DFT results

Within DFT-r2SCAN, BAs (F-43m) (in shear on (111) along [1-10], other stresses relaxed) is found to have a distance between the B-As neighbours that the load stretches most (at 17.5% shear strain) of 2.113 Å, a distance between the B-As neighbours that the load stretches most (at 21% shear strain) of 2.129 Å, a distance between the B-As neighbours that the load stretches most (at 24.5% shear strain) of 2.148 Å, a distance between the B-As neighbours that the load stretches most (at 28% shear strain) of 2.169 Å, a distance between the B-As neighbours that the load stretches most (at 31.5% shear strain) of 2.200 Å and a distance between the B-As neighbours that the load stretches most (at 35% shear strain) of 2.239 Å.